formula, space group, case, functional, (V − V_0)/V_0 [%]
B12PbSn, P4/mmm, at 3 GPa, PBE, -1.896
TaNb₃N₄, "P3m1, No. 156", at 3 GPa, LDA, -0.856
TaSiCSn, "P3m1, No. 156", at 20 GPa, PBEsol, -11.02
Bi, "P4/nmm, No. 129", at 0.5 GPa, PBEsol, -1.048
In₃GaAl₄O₁₂, "R3, No. 146", at 10 GPa, PBEsol, -4.678
hexagonal WO₃, "P6/mmm, No. 191", at 20 GPa, PBEsol, -8.951
CrFeCuGa, P4mm, at 16 GPa, PBE, -10.47
BaZrO₂Cl₂, "P4mm, No. 99", at 8 GPa, PBEsol, -11.92
Hf₂Nb₃N₅, "R3̄m, No. 166", at 5 GPa, r²SCAN, -1.602
AgIn₂, "R3m, No. 160", at 1 GPa, PBE, -2.234
Al₄SbPS₃, "P6̄m2, No. 187", at 2 GPa, PBE, -2.765
SnHfO₂S, "P4/mmm, No. 123", at 2 GPa, r²SCAN, -1.559
LuY₂O₄Cl, "P4/mmm, No. 123", at 9 GPa, PBE, -11.35
TiTaN₂, "P6̄m2, No. 187", at 2 GPa, LDA, -0.577
As₂AlB₃N₆, "P3m1, No. 156", at 4 GPa, PBE+D3(BJ), -7.694
PbHgTe₂, "R3̄m, No. 166", at 3 GPa, r²SCAN, -5.542
HfPb5C3Ge3, P3m1, at 8 GPa, PBEsol, -9.526
PbHgSe₂, "P6̄m2, No. 187", at 0.5 GPa, PBE+D3(BJ), -1.818
Fe2Cu2InAl, P-6m2, at 10 GPa, PBE, -7.102
PbSiCSn, "P3m1, No. 156", at 1.5 GPa, rev-vdW-DF2, -2.620
InGaO₃, "R3̄, No. 148", at 4 GPa, PBEsol, -2.015
Pb₃Zr₂O₇, "I4/mmm, No. 139", at 6 GPa, r²SCAN, -3.682
T′-Pr₂CuO₄, -, at 10 GPa, PBE, -6.135
Sr₂ZrNbO₆, "P4/mmm, No. 123", at 4 GPa, PBE, -2.332
YPt2InP, P4/nmm, at 15 GPa, PBEsol, -8.713
kesterite Cu2ZnSnSe4, I-4, at 2 GPa, PBE, -3.229
Rb₂CuSbCl₆, "P3̄m1, No. 164", at 4.5 GPa, PBEsol, -14.40
TiMoN₂, "P6₃/mmc, No. 194", at 4 GPa, PBEsol, -1.177
H-phase Ti₂AlC, -, at 3 GPa, PBE, -2.071
MgCdS2, R-3m, at 12 GPa, r²SCAN, -10.82
TiVMoN₃, "P3m1, No. 156", at 4.5 GPa, PBE, -1.413
ZrSiC₂, "P3m1, No. 156", at 3 GPa, PBEsol, -1.726